At the DFT (PBEsol) level, a (100)-oriented GeNiPtSi surface in Pmn2_1, #31 (film 3.5 angstroms in thickness) shows a work function of 4.86 eV.

At the DFT (PBEsol) level, a (010)-oriented PdPtSi2 surface in Pmc2_1, #26 (film 6.1 angstroms in thickness) shows a work function of 4.99 eV.

According to r2SCAN meta-GGA, a (100)-oriented MoTi surface in Cmmm, #65 (film 6.3 angstroms in thickness) has a work function of 3.61 eV.

At the rVV10 level, a neutral Sb vacancy in a sheet of GeYSbTe4 (28-atom cell) (remark: doubtful) shows a work function of 5.31 eV.

At the DFT (PBE) level, the (010) surface of Ta2VCN2 in Amm2 (9.0 Å film) shows a work function of 4.28 eV.

According to DFT-LDA, a (11-20)-oriented ordered Ta0.5Nb0.5C surface in R-3m, #166 (film 7.8 angstroms in thickness) has a work function of 4.21 eV.

According to PBEsol+SOC, a (0001)-oriented hcp cadmium surface (film 11.3 angstroms in thickness) (remark: doubtful: the k-mesh, or the interpolation on it, may be too coarse) has a work function of 4.13 eV. In the lab, Cd (P63/mmc) shows a work function of 3.94 eV (photoelectric).

At the r2SCAN meta-GGA level, the (001) surface of ε-Ti2N in P42/mnm (6.1 Å film) shows a work function of 3.10 eV.

According to DFT (PBE), a (10-11)-oriented CuMn4 surface in R-3m, #166 (film 4.2 angstroms in thickness) (remark: doubtful) has a work function of 4.37 eV.

At the RPBE level, the (0001) surface of InAl3 in P63/mmc (10.3 Å film) shows a work function of 3.66 eV.

According to PBE+D3(BJ), a 2D slab of CdS3Sn in R3m, #160 (thickness of 3 layers) (remark: doubtful) has a work function of 6.66 eV.

According to rev-vdW-DF2, the (111) surface of LuPd3 in Pm-3m (9.3 Å film) has a work function of 4.35 eV.

According to RPBE, the (010) surface of OsPtO4 in Cmmm (9.7 Å film) has a work function of 5.99 eV.

At the r2SCAN+rVV10 level, a 2D slab of Br4CdFe in C2/m, #12 (thickness of 2 layers) shows a work function of 5.38 eV.

At the DFT-LDA level, a (110)-oriented AgAl2Cu surface in P4mm, #99 (film 7.9 angstroms in thickness) shows a work function of 4.59 eV.

At the optB88-vdW level, a 2D slab of NbPtSe6Sn (remark: doubtful) shows a work function of 5.01 eV.